r2SCAN+rVV10 run on clean Si(001)-2×1, reaction C (adatom) + Si (top layer) → C (top layer) + Si (adatom) (an adatom's exchange into the top layer), 2.36 nm² cell finished: ZPE contribution to the activation energy = -0.03 eV, ZPE contribution to the reaction energy ΔE = -0.01 eV
ωB97X-D3(BJ) run on an intermediate of the gas-phase ligand exchange RuOF4 + AlCl3 → RuOClF3 + AlCl2F, singlet, with both the old and the new bonds finished: separation of the aluminum and fluorine atoms between which the reaction forms a bond = 1.72 Å, Mayer bond index of the Al-F bond that the reaction creates = 0.78
PBEsol run on wz-GaN with Zr and compensating vacancies on 6.25% and 2.08% of the cation lattice sites, respectively, stress-free, one quasi-random Ga44Zr3N48 cell, lowest unconstrained path found for polarization reversal in 48 formula units (remark: not checked against measurements) finished: polarisation switching barrier = 96.5 meV per formula unit
HSE06 run on a Si dangling bond (backed by two Si and one Ge) near the interface of HfO2/SiO2 on Si0.75Ge0.25(001) strained to Si, 0.4 Å into the Si0.75Ge0.25 from interface 1, the upper (001) face of Si0.75Ge0.25 against SiO2, total charge 0, reaction: among the atoms of Si• + HF, a step that breaks Ge-Si, Hf-F and O-H and forms Si-F and Si-H (remark: one path at one site in one model; not checked against measurements) finished: E_IS relative to neutral DB + HF(g) = -1.75 eV, relative energy of the final state (zero: separated neutral dangling bond and HF gas molecule) = -0.83 eV, reaction energy at infinite separation of reactants and products = 0.26 eV
RPBE at r2SCAN's lattice run on β-Ga2O3 (C2/m), C on O's site next to Sn on Ga's site, charge -1, at a 4-fold site of O and a 6-fold site of Ga, C1 symmetry finished: interatomic distance d_C–Ga from the defect C, averaged over 2 adjacent Ga atoms = 1.901 Å
HSE06 on r2SCAN geometries run on 4H-SiC (space group P6₃mc) with 1.56% of the C atoms replaced by P (7.6×10²⁰ cm⁻³), periodic array of neutral dopants, site beside 4 Si (hexagonal), at the undoped r2SCAN lattice, site symmetry 3m, no spin-orbit coupling (remark: not checked against measurements; another form is close in energy, and other methods may prefer it) finished: v_doped/v_undoped (band velocity at the Fermi surface, supercell folding corrected) = 1.01, spectral weight of the unfolded band at the Fermi surface = 98 %, projection of the band onto P atoms at the Fermi surface = 2.2 %, contribution of the replaced host atom to the band at the Fermi surface before doping = 0.3 %
rev-vdW-DF2//r2SCAN+rVV10 run on Si(110) with a single hydrogen atom chemisorbed on each first-layer silicon atom, etch step (*Si)SiCl3 → *SiCl + SiCl2(g) (SiCl2 leaving; once the site has reacted with 2 HCl), 1.25 nm² cell (remark: r2SCAN+rVV10 missed its lab check on desorption; may include the relief of strain in an etched pit) finished: reaction energy (products separated) = -0.45 eV
r2SCAN + dilute-defect thermodynamics run on titanium disilicide (TiSi₂) (Cmcm), vacant Si site, site of multiplicity 4 and symmetry m2m, lowest such form found (remark: this method missed its lab check on diffusion in compounds) finished: effective formation energy at 300 °C in the stoichiometric crystal = 0.90 eV, effective defect formation energy E_f,eff from the local Arrhenius slope of concentration at 300 °C, off-stoichiometric with 0.2 at.% excess Si = 1.35 eV, effective defect formation energy E_f,eff from the local Arrhenius slope of concentration at 300 °C, off-stoichiometric with 0.2 at.% excess Ti = 0.06 eV
ωB97M-V//r2SCAN+rVV10 with a CCSD(T) cluster correction run on H-terminated Si(001)-(2×1) except at the reaction site, reaction NH3(g) → NH2* + H* (dissociative adsorption) at the two atoms of one dimer (bare Ge and bare Ge), 2.36 nm² cell (remark: not checked against measurements) finished: ΔE_ads before reaction (negative if bound) = -1.14 eV, energy change on going from the separated reactants to the product = -1.28 eV
transition-state theory on optB88-vdW//r2SCAN+rVV10 run on Mo(110) (clean surface), MoOF4 adsorbed on a full inhibitor layer of butanethiol (bound by BuSH → C4H9S* + ½ H2; 5.9 per nm²), 1.54 nm² cell (remark: not checked against measurements; it binds more strongly between the inhibitors; rates may be too high at low temperature; the adsorbed precursor is ionized, so this holds only at about one per cell; with estimated vibrations) finished: activation energy of non-dissociative desorption at 400 °C (Arrhenius) = 1.05 eV, log10 of the molecular desorption rate constant in s⁻¹ at 250 °C = 5.8, log10 of the molecular desorption rate constant in s⁻¹ at 400 °C = 8.1, log10 of the molecular desorption rate constant in s⁻¹ at 550 °C = 9.5
ωB97X-D3(BJ) run on gaseous PbS2, name: lead disulfide finished: Hirshfeld atomic charge of Pb = 0.60 e, charge on each sulfur atom by Hirshfeld partitioning = -0.30 e
r2SCAN+rVV10 run on isolated slab with 6 metal-atom layers built from bulk non-polar Pbcn ZrO₂ in the (001) orientation, indexed on a 5.0 × 5.6 × 5.2 Å cell, with 1 H2O taken up on each face per 28 Å² cell (remark: not checked against measurements; the Pbcn crystal isn't quite a minimum; it may have no barrier to the lower form; only metastable) finished: effective coordination number (ECoN) of cation layer 1, counted from the surface (average of the two surfaces) = 5.6, effective coordination number (ECoN) of cation layer 2, counted from the surface (average of the two surfaces) = 6.05, effective coordination number (ECoN) of cation layer 3, counted from the surface (average of the two surfaces) = 5.9